First-principles data

* Al3As4In in P-43m, #215, Zr incorporated on the Al sublattice, ordered alloy: DFT-HSE06 distance from the Zr atom to its nearest neighbour, As (charge +1) 2.59 Å, displacement of the Zr atom from the lattice site (charge +1) 0.02 Å, distance from the Zr atom to its nearest neighbour, As (charge 0) 2.62 Å, displacement of the Zr atom from the lattice site (charge 0) 0.02 Å